First-principles data

Task: estimate the DFT-PBEsol result for Ag on Mo's site at the ⟨100⟩ edge dislocation in Mo (Im-3m) (Burgers vector ⟨100⟩, line along ⟨011⟩, glide plane (011), one defect per 8.9 Å of line).
Answer: Ag nearest-neighbour distance at the dislocation core 2.64 Å, Loewdin partial charge of the silver atom at the dislocation core 0.48 e, lowest-energy site to core center distance 1.4 Å and excess Voronoi volume of its most stable site in the clean dislocation core 23.7 %

Task: estimate the DFT-PBEsol result for substitutional Ag (Ir site) at the 1/2⟨110⟩ dislocation of edge character in Ir (Fm-3m, #225) (Burgers vector 1/2⟨110⟩, line along ⟨112⟩, glide plane (111), one defect per 9.4 Å of line).
Answer: Ag nearest-neighbour distance at the dislocation core 2.67 Å, Loewdin partial charge of the silver atom at the dislocation core 0.47 e, lowest-energy site to core center distance 3.5 Å and excess Voronoi volume of its most stable site in the clean dislocation core 8.3 %

Q: What does DFT-r2SCAN give for an extra Ag atom in amorphous SiO2 (charge +2, mean over cells' lowest sites) (remark: this method missed its lab check; a learned potential made the glass; an electronic state is unsure)?
A: The d_NN of Ag is 2.24 Å.

Q: What does DFT-PBEsol give for substitutional Ag (Rh site) at the 1/2⟨110⟩ dislocation of edge character in Rh (Fm-3m, #225) (Burgers vector 1/2⟨110⟩, line along ⟨112⟩, glide plane (111), one defect per 9.3 Å of line)?
A: The Ag nearest-neighbour distance at the dislocation core is 2.64 Å, the Loewdin partial charge of the silver atom at the dislocation core is 0.46 e, the lowest-energy site to core center distance is 4.4 Å and the excess Voronoi volume of its most stable site in the clean dislocation core is 7.6 %.